Computed values

With hybrid DFT (HSE06), we obtain for NaGeP (space group R3m, No. 160) a computed Eg (direct) of 2.23 eV.

Calculations on Y2Se3 (space group Pnma) with r²SCAN+rVV10 yield a magnetic moment per atom of 0.00 μB/atom.

Calculations on Sr2Hg2U3O12 (space group P-3m1) with DFT (r2SCAN) yield a magnetic moment per atom of 0.00 μB/atom.

With hybrid DFT (HSE06), we obtain for KCa4(BO3)3 (space group Ama2, No. 40) a computed Eg (direct) of 6.51 eV.

With DFT (r2SCAN), we obtain for LiGaF3 (space group P-1, No. 2) a magnetic moment per atom of 0.00 μB/atom.

With DFT (r2SCAN), we obtain for Sc4Zr4Pt7Cu (space group Cmmm, No. 65) (spin-unpolarized) an atomic volume of 18.1 Å3/atom.

With DFT (r2SCAN), we obtain for hP12-WB2 (space group P63/mmc) a width of the photon-energy range with indefinite permittivity of 0.00 eV, a CIE 1976 a,b chroma of 6, a lightness index L* of 75, an a* value of 3, a yellowness (b*) of 6 and a minimum plasma frequency over polarization directions of 5.16 eV.

Calculations on thortveitite-type Mg2As2O7 (space group C2/m) with hybrid DFT (HSE06) yield a ΔHf of -1.94 eV/atom.

With r²SCAN+rVV10, we obtain for Li3AuTe2 (space group R-3c) a lowest optical phonon frequency ω_opt(Γ) of 37 1/cm and a maximum zone-center phonon frequency with LO-TO splitting of 330 1/cm.

When Bi2TeSe2 (R-3m) is measured, the density is 7.94 g/cm³ (skippenite, calculated from X-ray cell). With DFT-PBE, we obtain for tetradymite-type Bi2TeSe2 (space group R-3m) a density of 6.90 g/cc, an E_compound − E_competing phases of 33 meV atom⁻¹ and an atomization energy per atom of 2.86 eV/atom.

With hybrid DFT (HSE06), we obtain for Ca2PdBr6 (space group C2/m, No. 12) a computed Eg (direct) of 1.97 eV.

Calculations on La2Tl2Te (space group P6_3/mmc, No. 194) with r²SCAN+rVV10 yield a density of 8.32 g/cc, an atomization energy per atom of 4.17 eV/atom and a N(EF) of 0.08 per eV per atom.

Calculations on Tl4(I2)(IO3)2I2 (space group C2/m, No. 12) with r²SCAN+rVV10 yield a computed Eg (direct) of 1.57 eV.

With DFT (LDA), we obtain for Ba2CaTi3O9 (space group Pmm2, No. 25) an atomic volume of 11.9 Å3/atom.

With DFT (r2SCAN), we obtain for Na4Mg5Se5Cl4 (space group Pmn21) (no spin) an atomic volume of 26.2 Å3/atom.

With DFT (r2SCAN), we obtain for Lu5Re2C7 (space group Cmmm, No. 65) a bulk modulus B of 178 GPa.

With DFT (r2SCAN), we obtain for MoRe2B (space group Cmcm, No. 63) a density of 15.86 g/cc, an E_compound − E_competing phases of -18 meV atom⁻¹, an atomization energy per atom of 7.01 eV/atom and a N(EF) of 0.43 per eV per atom.

Calculations on KIrTe2 (space group P-3m1) with DFT (r2SCAN) yield a density of 7.15 g/cc, an E_compound − E_competing phases of 17 meV atom⁻¹ and an atomization energy per atom of 3.78 eV/atom.

As measured, Cu2S (chalcocite, P21/c) has a density of 5.8 g/cm³ (specific gravity). As measured, Cu2S (γ) has a smallest direct gap of 1.83 eV (film, 300 K, transmission and reflection). With hybrid DFT (HSE06), we obtain for Cu2S (space group Cmcm, No. 63) a computed Eg (direct) of 1.71 eV and a density of 5.13 g/cc.

Calculations on Li4Ge2I7Br (space group Pm, No. 6) with hybrid DFT (HSE06) yield a computed bandgap of 1.84 eV.

Calculations on Lu2Zn3P4 (space group P6_3/mmc, No. 194) with DFT (r2SCAN) yield an atomic volume of 19.3 Å3/atom.

With r²SCAN+rVV10 with independent particles and HSE06's gap, we obtain for K2Te3 (space group Immm, No. 71) an electronic contribution to the relative permittivity at the independent-particle level of 10.60, a difference in optical absorption threshold between polarizations of 1.26 eV and a theoretical maximum solar cell efficiency for a film 500 nm thick of 19.1 %.

With G0W0@r²SCAN, we obtain for Li2Ca4Si2O9 (space group I-42m, No. 121) a computed minimum direct band gap (G0W0+SOC) of 6.43 eV and a computed energy of the minimum direct gap above Eg in G₀W₀ with SO coupling of 0.00 eV.

With DFT (r2SCAN), we obtain for tI32-BaGe3 a planar-surface αs of 38 %, a quasi-static Q_LSPR (−ε1/ε2) at 633 nm of 0.14, an optical reflectivity at a wavelength of 633 nm of 60 %, a luminous transmittance in daylight (10 nm film) of 29 %, a reflectance contrast between polarisations at 633 nm of 25 points and a plasma frequency anisotropy ωp,mid/ωp,max along the principal axes of 1.